First-principles data

With HSE06 hybrid DFT, we obtain for Ga substituting for Sn (site 4 of 4) in Pd3Au4AgSn8 (space group P-3m1) (1 in 24) a N(E) within ~0.4 eV of EF of 0.294 states/eV per atom.
Calculations on Al_Ge in monoclinic ordered Sn0.4Ge0.2Si0.4 (space group C2/m) (1/6 substitution) with r2SCAN meta-GGA yield a N(E) within ~0.4 eV of EF of 0.115 states/eV per atom.
With DFT (PBEsol), we obtain for tetragonal Ni6In2N (nickel indium nitride) (space group P4/mmm) a N(E) within ~0.4 eV of EF of 0.750 states/eV per atom.
Calculations on Cl substituting for C (next to 3 Cr and 3 Ti) in TiCr3C2Si2 (space group P3m1) (1 in 8) with OFR2 yield a N(E) within ~0.4 eV of EF of 0.688 states/eV per atom, a spin polarization near the Fermi level of 9.03 % and a maximum local spin moment of 1.168 μ_B.
Calculations on orthorhombic NbV3Mo2Si2 (niobium vanadium molybdenum silicide) (space group Pmm2) with DFT (PBEsol) yield a N(E) within ~0.4 eV of EF of 0.780 states/eV per atom, an arithmetic mean of the Voigt and Reuss shear moduli of 122.4 GPa, a polycrystalline Young's modulus (Hill) of 311.0 GPa, a frequency of the highest optical mode at Γ in the computed cell of 356.3 cm⁻¹, an alloy formation enthalpy from the P42/mmc parent compounds V2MoSi and Nb2MoSi of 17.27 meV per atom and a ν (Hill average) of 0.271.
Calculations on monoclinic YRuPbSi (yttrium ruthenium lead silicide) (space group P21/m) with HSEsol yield a N(E) within ~0.4 eV of EF of 0.282 states/eV per atom.
With DFT (PBEsol), we obtain for H_i^× in tetragonal YCoSb2 (yttrium cobalt antimonide) (space group P4/nmm) (32-atom host supercell) a N(E) within ~0.4 eV of EF of 0.562 states/eV per atom, a spin polarization near the Fermi level of -4.49 %, a total spin magnetic moment of the cell of 6.155 μ_B and a maximum local spin moment of 0.842 μ_B.
Calculations on trigonal Sr3Pd4Bi2Sb2 (strontium palladium bismuth antimonide) (space group P-3m1) with DFT (PBEsol) yield a N(E) within ~0.4 eV of EF of 0.360 states/eV per atom.
With r2SCAN meta-GGA, we obtain for Va_Nb^× (site 2 of 5) in orthorhombic TaNb5As3P3 (space group Imm2) (48-atom host supercell) a N(E) within ~0.4 eV of EF of 0.352 states/eV per atom.
With HSE06 hybrid DFT, we obtain for Sr_Ti in delta′-dititanium nitride (1/20 substitution) a N(E) within ~0.4 eV of EF of 0.346 states/eV per atom.
Calculations on cubic Ta-Rh-Ni compound Ta6RhNi (space group Pm-3) with r2SCAN meta-GGA yield a N(E) within ~0.4 eV of EF of 0.713 states/eV per atom, an arithmetic mean of the Voigt and Reuss shear moduli of 108.2 GPa, a polycrystalline Young's modulus (Hill) of 280.0 GPa, a second-order elastic constant C11 of 445.9 GPa, a second-order elastic constant C12 of 116.1 GPa and a second-order elastic constant C44 of 81.11 GPa.
With r²SCAN+D4, we obtain for Va_Ga^× (5-fold site) in tetragonal Sr-Au-Ga-Al compound Sr2Au4Ga3Al (space group P-4m2) (30-atom host supercell) a N(E) within ~0.4 eV of EF of 0.425 states/eV per atom.